{"formula": "(101)-oriented Ir₂PdGa₃ surface", "sg": "P4/mmm", "case": "11.2-Å-thick slab", "xc": "r2SCAN meta-GGA", "density of states within about 0.2 eV of the Fermi level [states/eV per atom]": 0.332}
{"formula": "(0001)-oriented Na₃ScBr₆ surface", "sg": "P3̄1c", "case": "6.5-Å-thick slab", "xc": "HSE12", "calculated band gap [eV]": 5.5}
{"formula": "Si4GeCSn2", "sg": "Pm", "xc": "GGA-PBEsol", "volume [Å³ per atom]": 21}
{"formula": "Mg₆Zr₃Sc₅", "sg": "Amm2", "xc": "r2SCAN meta-GGA", "density of states within about 0.4 eV of the Fermi level [states/eV per atom]": 0.820}
{"formula": "ScHfPt", "sg": "Pnma", "case": "iron at the platinum position (Fe_Pt), 1 out of 8", "xc": "HISS", "density of states within about 0.4 eV of the Fermi level [states/eV per atom]": 0.477}
{"formula": "Cd6S2Se3Te", "sg": "P31m", "case": "(10-10) surface, 12.9 Å film", "xc": "HSE06 hybrid DFT", "surface energy [J/m²]": 0.3}
{"formula": "(100)-oriented MoCoNi₂ surface", "sg": "I4/mmm", "case": "5.2-Å-thick slab", "xc": "r2SCAN meta-GGA", "density of states within about 0.2 eV of the Fermi level [states/eV per atom]": 0.894, "spin polarisation near the Fermi level [%]": -5.11, "largest spin moment on one atom [μB]": 1.996}
{"formula": "1T-NbTe₂", "sg": "P3̄m1", "case": "atomically thin sheet, layer count 1", "xc": "r2SCAN+D3(BJ)", "mean distance to the nearest neighbour [Å]": 2.801, "height between the outermost atoms [Å]": 3.658, "lattice constant a [Å]": 3.676}